| formula | symmetry | case | method | remark | result | experiment |
|---|---|---|---|---|---|---|
| KIrSi | P4/nmm | - | optB86b-vdW | - | V/N 22.9 Å^3/atom | - |
| Rh₅Pt₂ | C2/m | (111)-oriented surface | DFT-r2SCAN | - | surface formation energy 2.41 J m-2 | - |
| La2GeAs | Cmcm | - | DFT-r2SCAN | - | V/N 28.8 Å^3/atom | - |
| BaAg₂GeS₄ | I4̄2m | - | DFT-r2SCAN | - | crystallographic density Dx 4.85 g cm⁻³; energy relative to competing phases -33 meV atom⁻¹; crystal binding energy relative to isolated atoms 3.87 eV per atom | density = 4.898 g/cm³ (tetragonal, calculated from X-ray cell) |
| Ca4Au5Ge3 | Cm | - | DFT-r2SCAN | - | E_f -0.78 eV per atom | - |
| Ba₄Ag₃Mn₂O₄S₄ | Ibam | - | DFT-r2SCAN | the magnetic order is undecided | largest atom-resolved magnetic moment 3.74 μB; net magnetization 0.00 T; abs((N_↑ − N_↓)/(N_↑ + N_↓)) at EF 0.00 %; E(lowest non-FM order) − E(FM) -2 meV per magnetic atom | - |
| MgZnTeSe | P3m1 | temperature: 300 | Boltzmann equation in r²SCAN | - | r2SCAN BTE lattice thermal conductivity at 300 K, averaged over x, y and z 13.28 W m-1 K-1; 300 K lattice thermal conductivity (LTC) in the lowest-κ direction from r2SCAN Boltzmann transport calculations 10.92 W m-1 K-1; max-to-min anisotropy ratio of the phonon thermal conductivity at 300 K from r²SCAN BTE calculations 1.32; r2SCAN Boltzmann-equation mean phonon linewidth relative to frequency at 300 K 0.92 %; proportion of κL due to wave-like phonon tunnelling at 300 K (Boltzmann equation, r2SCAN) 0.27 % | - |
| Mg₆Se₅S | P31m | - | DFT-r2SCAN | - | E_f -1.50 eV per atom | - |
| Sr₂IrGa | R3m | - | DFT-r2SCAN | - | V/N 33.0 Å^3/atom | - |
| LiZnBO₃ | Cc | - | DFT-HSE06 | - | theoretical Eg^dir 5.93 eV; crystallographic density Dx 3.65 g cm⁻³; energy relative to competing phases 13 meV atom⁻¹ | - |
| BaZn(BO₃)F | P6̄ | - | DFT-r2SCAN | - | maximum thickness-mode coupling k_t² for longitudinal bulk acoustic waves 0.514 %; d33,max 3.2 pC/N; e33,max 0.25 C/m²; max. clamped-film piezoelectric constant e31,f 0.37 C/m²; maximum longitudinal piezoelectric voltage coefficient 40.3 mV m/N; maximum piezoelectric energy-harvesting FOM (e31,f)²/(ε_0ε_r) 1.8 GPa | - |
| Pd₄Au₃Ga | I4/mmm | - | r²SCAN+rVV10 | - | crystallographic density Dx 14.52 g cm⁻³; energy relative to competing phases 14 meV atom⁻¹; crystal binding energy relative to isolated atoms 4.33 eV per atom; density of states at the Fermi level 0.16 per eV per atom | - |